[EAM (force field)] rhombohedral NiFe(10-10) slab [R-3m], 5.8 Å film: E_surf = 1.8 J m-2
[SevenNet-0 (machine-learned potential)] rhombohedral CoNiSi4 [R-3m], neutral antisite nickel on the silicon sublattice (Ni_Si) (4-fold site), 24-atom cell, from the pure elements: defect formation enthalpy ΔH_f = -0.3 eV
[PBE+D3(BJ)] Cd2HgS2Te [P3m1], Cl substituting for S (next to 3 Cd and 1 Hg), 1 in 8 (remark: doubtful: it includes the strain energy of another functional's geometry): substitution energy E_sub = 0.3 eV
[TPSS] orthorhombic disilicon dinitride oxide [Cmc2_1], chlorine substitutional on oxygen (Cl_O), 1 in 6 (remark: doubtful: it includes the strain energy of another functional's geometry): substitution energy E_sub = 6.7 eV